compound	symmetry	system	functional	remark	result
GaTi2O	R3m	-	TM	doubtful: the cell isn't fully relaxed	density of states within about 0.2 eV of the Fermi level 0.736 states/eV per atom; mean Fermi velocity 1.895 10⁵ m/s
SnMgTe	F-43m	in the MgPtTe lattice	v2-sregTM	-	density of states within about 0.2 eV of the Fermi level 0.461 states/eV per atom; mean Fermi velocity 8.169 10⁵ m/s
Si4GeC3	P-43m	+0.8% equibiaxial strain in (001)	PBEsol	-	density of states within about 0.2 eV of the Fermi level 0.137 states/eV per atom; energy relative to the unstrained cell 1.431 meV/atom; mean in-plane stress, positive in tension 2.293 GPa
Al2PtRh	Cmmm	in the RhNiAl2 lattice	WC	-	density of states within about 0.2 eV of the Fermi level 0.492 states/eV per atom; mean Fermi velocity 5.456 10⁵ m/s
Ni2NbSi2	I4/mmm	-	HSE06	-	density of states within about 0.2 eV of the Fermi level 0.254 states/eV per atom
NbPtSi	P63mc	on the lattice of HfPtSi	PBEsol	-	density of states within about 0.2 eV of the Fermi level 0.974 states/eV per atom; Drude plasma energy (mean over directions) 2.935 eV; Drude plasma energy (in the basal plane) 2.606 eV; Drude plasma energy (along c) 3.502 eV; resistivity times mean free path, ρλ (mean over directions) 14.57 10⁻¹⁶ Ω m²; resistivity times mean free path, ρλ (in the basal plane) 15.30 10⁻¹⁶ Ω m²
NiAs-type NbS	-	+1.5% equibiaxial strain in (10-10)	LDA	-	density of states within about 0.2 eV of the Fermi level 0.663 states/eV per atom; mean Fermi velocity 5.128 10⁵ m/s; energy relative to the unstrained cell 6.491 meV/atom; mean in-plane stress, positive in tension 4.689 GPa
AlCaF6	Fm-3m	-	TPSS	-	density of states within about 0.2 eV of the Fermi level 1.444 states/eV per atom
SnZn5Si	P4/mmm	-	WC	-	density of states within about 0.2 eV of the Fermi level 0.309 states/eV per atom
PtW	Pmma	in the VPt lattice	WC	doubtful: the average over energy may be far from the value at the Fermi level itself, and can even change the other way	density of states within about 0.2 eV of the Fermi level 0.605 states/eV per atom
AlNi	Imma	-	HSE06	-	density of states within about 0.2 eV of the Fermi level 0.166 states/eV per atom; mean Fermi velocity 9.636 10⁵ m/s
Ca3Ag	Pm-3m	-	LDA	-	density of states within about 0.2 eV of the Fermi level 0.970 states/eV per atom; mean Fermi velocity 2.867 10⁵ m/s
RhIr2Fe	I-4m2	external pressure of 6 GPa	mBEEF	-	density of states within about 0.2 eV of the Fermi level 0.709 states/eV per atom; mean Fermi velocity 4.087 10⁵ m/s; spin polarisation near the Fermi level 13.85 %; largest spin moment on one atom 3.095 μB
WZrSe3Te	P3m1	external pressure of 4 GPa	HSE06	-	density of states within about 0.2 eV of the Fermi level 0.314 states/eV per atom
Ga4Pt2ZrHf	Amm2	external pressure of 8 GPa	LDA	-	density of states within about 0.2 eV of the Fermi level 0.365 states/eV per atom
Zr3WSi3Ge	Pm	in the WTi3Si3Ge lattice	HISS	-	density of states within about 0.2 eV of the Fermi level 0.337 states/eV per atom
ScPdZn	Cmcm	-	WC	-	density of states within about 0.2 eV of the Fermi level 0.586 states/eV per atom
β-CuPd	-	-	PBEsol	-	density of states within about 0.2 eV of the Fermi level 1.036 states/eV per atom; mean Fermi velocity 3.029 10⁵ m/s
Au3Pd	Pmm2	-	HSE06	doubtful	density of states within about 0.2 eV of the Fermi level 0.295 states/eV per atom; mean Fermi velocity 9.150 10⁵ m/s
Sn5Mg	P-62m	-	LDA (VWN)	-	density of states within about 0.2 eV of the Fermi level 0.521 states/eV per atom
Ni3Ir	Pm-3m	-	PBEsol	-	density of states within about 0.2 eV of the Fermi level 1.764 states/eV per atom; Drude plasma energy (mean over directions) 6.681 eV; resistivity times mean free path, ρλ (mean over directions) 4.163 10⁻¹⁶ Ω m²
YWO4	Cmmm	-	BEEF-vdW	-	density of states within about 0.2 eV of the Fermi level 0.458 states/eV per atom
SrFe2F6	P-31m	-	PBEsol	-	density of states within about 0.2 eV of the Fermi level 0.823 states/eV per atom; spin polarisation near the Fermi level -100 %; largest spin moment on one atom 3.540 μB
Nb3HfC4	Cmmm	-	r²SCAN	-	density of states within about 0.2 eV of the Fermi level 0.340 states/eV per atom
NbHfP	P-62m	-	LDA	-	density of states within about 0.2 eV of the Fermi level 0.939 states/eV per atom
TaNi2Si2	I4/mmm	-	PBEsol	-	density of states within about 0.2 eV of the Fermi level 0.489 states/eV per atom; shear modulus (Hill average) 83.75 GPa; Young's modulus (Hill average) 222.7 GPa; elastic constant C11 283.9 GPa; elastic constant C12 186.2 GPa; elastic constant C13 171.9 GPa
Zn2Co2Ge	P-3m1	-	LAK	doubtful: the average over energy may be far from the value at the Fermi level itself, and can even change the other way	density of states within about 0.2 eV of the Fermi level 0.555 states/eV per atom
SnCuZr	P63mc	+1% equibiaxial strain in (0001)	HSE06	-	density of states within about 0.2 eV of the Fermi level 0.368 states/eV per atom; energy relative to the unstrained cell 2.712 meV/atom; mean in-plane stress, positive in tension 2.361 GPa
RhPd3	Pm-3m	-	LDA+SOC	-	density of states within about 0.2 eV of the Fermi level 1.849 states/eV per atom
CoTiSi	P4/nmm	external pressure of 5 GPa	LDA	-	density of states within about 0.2 eV of the Fermi level 0.805 states/eV per atom
Ga2InPSb2	P3m1	external pressure of 2 GPa	LDA	-	density of states within about 0.2 eV of the Fermi level 0.089 states/eV per atom
MoSbBi	I4/mmm	-	HSE06+D3(BJ)	-	density of states within about 0.2 eV of the Fermi level 0.423 states/eV per atom